Computed values

We ran LAK ΔSCF on r²SCAN geometries on a Ga atom (neighbours O at 1.83, 1.85 and 1.86 Å; H at 1.60 Å; nearest metal Zn at 3.12 Å; 1.6 Å from the defect) at an O vacancy holding one H (charge +1; as H on metal; the missing O was bonded to 2 In, 1 Ga and 1 Zn; nearest metals Zn at 2.1 Å, Ga at 2.2 Å, In at 2.6 Å, In at 2.7 Å and Ga at 3.3 Å) in amorphous InGaZnO4 of low density (4.75 g/cm³) (remark: not checked against measurements; a learned potential made the glass; without the cell's charged background, about 0.2 eV higher per unit of positive charge) and found that its gallium 2p core-level binding energy minus its mean value in the film without defects is -0.08 eV.